Simulation summary

Calculations on 4H-Ge (+3% axial strain along [0001] at fixed cross-section) with Tersoff (force field) yield a strain-induced change in total energy of 9.990 meV atom⁻¹ and a σ (uniaxial, tension positive) of 4.598 GPa.
With DFT (PBEsol), we obtain for MoPO5 (C2/c) (remark: without LO-TO splitting) a maximum zone-center phonon frequency (no LO-TO splitting) of 1044 1/cm.
With r2SCAN+rVV10, we obtain for Nb₅Cu (P4/mmm, tetragonal) a cell volume per atom of 16.8 Å^3/atom.
With DFT (PBEsol), we obtain for Ba₃Au₄In₂ (C2/m, monoclinic) (under uniaxial strain of -0.8% in the [010] direction) a density of states within about 0.2 eV of the Fermi energy of 0.665 states/eV per atom, a strain-induced change in total energy of 0.150 meV atom⁻¹ and a σ (uniaxial, tension positive) of -0.237 GPa.
Calculations on NiCuSn2 (P21/m) with DFT (PBEsol) yield a density of states within about 0.2 eV of the Fermi energy of 0.374 states/eV per atom.
With HSE06 hybrid DFT, we obtain for La₂Cu₂O₅ (Pbam, orthorhombic) a density of states within about 0.4 eV of the Fermi energy of 0.175 states/eV per atom.
With PET-MAD-S 1.6+D3(BJ) (machine-learned potential), we obtain for B₂Al₄P₃Sb₃ (P4̄m2, tetragonal) a polycrystalline shear modulus in the Voigt-Reuss-Hill approximation of 43.83 GPa, a VRH Young's modulus of 110.7 GPa, a C11 of 125.4 GPa, a C12 of 38.88 GPa, a C13 of 57.05 GPa and a C33 of 149.9 GPa.
With HSE06 hybrid DFT, we obtain for Cr₃Hf₂Ta₃C₈ (P2/m, monoclinic) a magnetic moment of 0.47 Bohr magnetons per atom.
Calculations on Lu₃AlO₆ (R3, rhombohedral) (at a pressure of 9 GPa) with B3LYP yield a calculated min. direct gap of 6.603 eV.
With HSE06 hybrid DFT, we obtain for Ba2VO4 (I4/mmm) a C44 of 37.41 GPa, a largest single-site spin moment (m_max) of 0.843 μ_B, a ν (Hill average) of 0.272, a longitudinal sound velocity v_l (polycrystalline) of 5.255 km/s, a polycrystalline transverse sound velocity of 2.940 km/s and a Debye temperature derived from elastic moduli of 394.6 K.
With DFT (PBEsol), we obtain for GaSc2InN4 (P2/m) an ε_s of 64.7.
Calculations on NbCoSi (F-43m) with DFT (PBEsol) yield a reciprocal of the direction-averaged inverse hole effective mass of 0.545 m0, a polycrystalline shear modulus in the Voigt-Reuss-Hill approximation of 114.1 GPa, a VRH Young's modulus of 289.9 GPa, a C11 of 363.3 GPa and a C12 of 133.2 GPa.
Calculations on In₃GaAl₂Sb₅P (Cm, monoclinic) with LAK yield a formation energy per atom of -0.31 eV per atom.
With rev-vdW-DF2, we obtain for As2Ga2S3Te3 (R3m) (+0.5% biaxial strain in the (0001) plane) (remark: doubtful: the average over energy may be far from the value at the Fermi level itself, and can even change the other way) a density of states within about 0.2 eV of the Fermi energy of 0.181 states/eV per atom.
With r2SCAN meta-GGA, we obtain for Cs4RbKP2 (P-62m) a cell volume per atom of 43.0 Å^3/atom.
With HSE06 hybrid DFT, we obtain for Li₂Si₃O₇ (Pbcm, orthorhombic) (under uniaxial strain of +1.6% in the [100] direction) a calculated min. direct gap of 7.209 eV, a strain-induced change in total energy of 0.849 meV atom⁻¹ and a σ (uniaxial, tension positive) of 1.413 GPa.
With DFT-LDA, we obtain for Fe₂Li₆CuAg (Cm, monoclinic) (at the lattice parameters of Fe₂Pd₆CuAg) a density of states within about 0.2 eV of the Fermi energy of 0.502 states/eV per atom, a spin polarisation near the Fermi level of -23.58 % and a largest single-site spin moment (m_max) of 2.530 μ_B.
With HSE03, we obtain for Ni₂CoAl₃ (P3m1, trigonal) a magnetic moment of 0.37 Bohr magnetons per atom.
Calculations on Ba₄Rh₂Au₂CN (I4/mmm, tetragonal) with r2SCAN+SOC yield a density of states within about 0.2 eV of the Fermi energy of 0.315 states/eV per atom.
Calculations on MgZnHg₂SeTe₃ (Amm2, orthorhombic) with PET-OMat-S (machine-learned potential) yield a cell volume per atom of 32.5 Å^3/atom.
Calculations on In₂AlAs₃ (I4/mmm, tetragonal) (at the lattice parameters of In₂GaAs₃) with r2SCAN meta-GGA yield a density of states within about 0.2 eV of the Fermi energy of 0.478 states/eV per atom.
With r2SCAN meta-GGA, we obtain for TaNb₄Ru₅ (P2/m, monoclinic) (+2.4% axial strain along [001] at fixed cross-section) a density of states within about 0.2 eV of the Fermi energy of 0.624 states/eV per atom and a σ (uniaxial, tension positive) of 8.333 GPa.
With PET-OMat-S (machine-learned potential), we obtain for Cu3Au-type HfPt₃ a polycrystalline shear modulus in the Voigt-Reuss-Hill approximation of 99.92 GPa, a VRH Young's modulus of 261.5 GPa, a C11 of 324.6 GPa, a C12 of 179.3 GPa, a C44 of 123.7 GPa and a ν (Hill average) of 0.309.
Calculations on Mn₃Ir (I4/mmm, tetragonal) with r2SCAN meta-GGA (remark: doubtful) yield a magnetic moment of 0.90 Bohr magnetons per atom.